DFT results

Calculations on KNiVO$_4$·H$_2$O (Pmn2$_1$) with r2SCAN+U yield a computed least direct gap of 3.58 eV.
Calculations on BiMgPuO$_6$ (bismuth magnesium plutonium oxide) (P-31c) with HSE06 hybrid DFT yield a computed least direct gap of 2.15 eV.